| formula | symmetry | method | absorption cross section per unit volume of a small sphere in water from 400 to 700 nm [μm²/μm³] | absorption cross section per unit volume of a small sphere in water from 700 to 1350 nm [μm²/μm³] |
|---|---|---|---|---|
| B2Pt3Rh3 | Cmcm | DFT-r2SCAN | 15 | 2.9 |